First-principles data

HSE06-D3(BJ)//r2SCAN+rVV10 predicts that the reaction SnH4(g) + H* → SnH3* + H2(g) (exchange with a surface group; the molecule's Sn atom gives one of its own H atoms to the leaving group, and takes the surface's) at a surface Si atom on H-terminated Si(110) (1.25 nm² surface cell) (remark: not checked against measurements) has an adsorption energy before reaction (negative if bound) of -0.26 eV, a reaction energy (from the separated reactants to the separated products) of -0.56 eV, a reaction energy (from the separated reactants to the adsorbed products, before desorption) of -0.61 eV and a desorption energy of the gaseous product of 0.06 eV.
HSE06-D3(BJ)//r2SCAN+rVV10 predicts that the etch step (*Ge)(*Si)GeCl2 + Cl2(g) → (*Si)GeCl3 + *GeCl (Cl2 breaking the Ge-Ge back bond; once the site has reacted with 1 Cl2) on Si0.5Ge0.5(100)-(2×1), with one Cl on each dimer atom (at the Ge that starts bonded to Cl at 2.18, Cl at 2.27, Si at 2.44 and Ge at 2.52 Å, whose 2.52 Å bond breaks, 1.22 nm² cell) (remark: not checked against measurements; includes the strain of a crowded layer; one random arrangement of the alloy) has an adsorption energy before reaction (negative if bound) of -0.08 eV and a reaction energy (from the separated reactants to the product) of -1.76 eV.
ωB97M-V//r2SCAN+rVV10 gives the reaction O-SiH2(NHtBu)* + H2O → O-SiH2(OH)* + tBuNH2 (co-reactant's ligand exchange; following O-H* + SiH2(NHtBu)2 → O-SiH2(NHtBu)* + tBuNH2; the grafted Si is bonded to one O of the surface) on α-cristobalite SiO2(101) with 4.9 single silanols per nm² (1.63 nm² cell) (remark: not checked against measurements) an adsorption energy before reaction (negative if bound) of -0.68 eV, a reaction energy (from the separated reactants to the separated products) of -0.32 eV, a reaction energy (from the separated reactants to the adsorbed products, before desorption) of -1.11 eV and a desorption energy of the gaseous product of 0.79 eV.
HSE06-D3(BJ)//r2SCAN+rVV10 with a ωB97M-V cluster correction gives the etch step (*Ge)(*GeH)2GeH + NH3(g) → (*Ge)(*GeH)GeH(NH2) + *GeH2 (NH3 breaking the Ge-Ge chain bond) on Ge(110), with one H on each top Ge atom (1.36 nm² cell) (remark: not checked against measurements) an adsorption energy before reaction (negative if bound) of -0.17 eV and a reaction energy (from the separated reactants to the product) of 1.16 eV.